formula & space group & system & theory & remark & result \\
\hline
trigonal PdPt$_5$ & No. 164 & - & r2SCAN & the magnetic order is undecided & largest atomic moment 0.39 μB; magnetisation 0.23 T; size of the spin polarisation at Fermi level 28 %; lead of parallel spins over the best other order 0.0 meV per magnetic atom \\
orthorhombic Bi$_2$O$_2$S & No. 58 & - & r2SCAN & - & net magnetic moment 0.00 μB/atom \\
cubic Hf$_3$Re$_2$N & No. 213 & (100) facet & r2SCAN & - & work function 3.69 eV \\
BaOs2As2 & I4/mmm & - & r2SCAN & - & bulk modulus 91 GPa \\
monoclinic NiCu$_{10}$ZnGe$_4$ & No. 11 & (001) facet, spin-paired calculation & r2SCAN & - & work function 4.42 eV \\
cubic Li$_2$PdAl & No. 216 & - & r2SCAN & - & shear modulus 33 GPa; Young's modulus 87 GPa \\
monoclinic MgSc$_4$Al$_6$O$_{16}$ & No. 8 & - & r2SCAN & - & electronic permittivity by r2SCAN 3.35 \\
Os2GaAl3 & C2 & - & r2SCAN & - & net magnetic moment 0.00 μB/atom \\
orthorhombic NaTi$_2$N$_3$ & No. 36 & - & r2SCAN & - & formation energy -1.42 eV/atom \\
LiNiVO4 & P4122 & (100) surface, slab: large & the study of adsorption in HSE06+D4 (starting from r2SCAN+rVV10's structures) & - & adsorption energy of N2 by HSE06+D4 -0.25 eV \\
tetragonal Co$_8$Ge & No. 139 & (411) facet & r2SCAN & - & surface energy 2.15 J/m2 \\
SrLa3Cr2Ru2O12 & Pmc21 & - & r2SCAN & - & volume 12.1 Å³/atom \\
rhombohedral Li$_8$Mn$_{13}$O$_{32}$ & No. 155 & - & r2SCAN & - & formation energy -2.00 eV/atom \\
hexagonal Ca$_2$MnIn$_2$As$_2$Te$_2$ & No. 194 & - & r2SCAN+rVV10 & - & shear modulus 32 GPa; Young's modulus 79 GPa \\
orthorhombic SrRhAl$_2$ & No. 63 & (041) facet & r2SCAN & - & surface energy 1.01 J/m2 \\
orthorhombic Ba$_2$Sc$_2$O$_5$ & No. 57 & - & r2SCAN & - & formation energy -3.41 eV/atom \\
Pd7IrS8 & P-4 & - & r2SCAN & - & bulk modulus 129 GPa \\
hexagonal CoIr$_2$ & No. 194 & - & r2SCAN & - & bulk modulus 312 GPa \\
tetragonal HfTiIr$_2$Pt$_4$ & No. 139 & - & r2SCAN & - & formation energy -0.93 eV/atom \\
cubic NdCoSi & No. 198 & - & r2SCAN+rVV10 & 4f moments left out & net magnetic moment 0.00 μB/atom \\
monoclinic CaTbFe$_2$Si$_4$ & No. 6 & (001) facet, spin-paired calculation & PBEsol & - & surface energy 1.63 J/m2 \\
CaPaSb2 & No. 123 & - & r2SCAN & - & calculated band gap 0.00 eV \\
orthorhombic MgPdTeO$_6$ & No. 30 & - & r2SCAN & - & volume 10.7 Å³/atom \\
orthorhombic HgZn$_2$Te$_3$ & No. 44 & H$_\text{i}$ & r2SCAN+rVV10, against HSE06's band edges & - & defect's donor level, below the conduction-band bottom 0.46 eV; defect's acceptor level, above the valence-band top 0.92 eV; defect's deepest level, from the nearer band edge 0.46 eV; formation energy of interstitial H⁺ at the valence-band top 1.16 eV \\